First-principles data

Crystal  Space group  Case  Functional  Remark  Result
tantalum monoboride  Cmcm, No. 63  dilute Zr$_{Ta}$  r²SCAN  -  heat of solution at saturation 0.14 eV; change of volume 3.6 Å³ per solute atom
SrCaTeSe  R3m, No. 160  V$_{Se}$  r2SCAN+rVV10 with HSE06 band edges  further charges may be stable  zero phonon line (electron capture at charge +2) 1.59 eV; relaxation energy (electron capture at charge +2) 0.44 eV; mean phonon energy (electron capture at charge +2) 18 meV; lower bound on the Huang Rhys factor (electron capture at charge +2) 24.8; classical barrier to nonradiative capture (electron capture at charge +2) 0.76 eV; emission peak if radiative (electron capture at charge +2) 1.15 eV
B2 rhodium aluminide (110) surface  -  outermost layer RhAl, subsurface RhAl  r²SCAN  -  outer atoms move out from slab middle (Rh) -0.09 Å; outer atoms move out from slab middle (Al) 0.07 Å
1T-vanadium(IV) sulfide  -  dilute Al solute  r2SCAN+rVV10  it replaces V; with a chemical potential of -3.08 eV for the replaced atom  heat of solution from its element -2.35 eV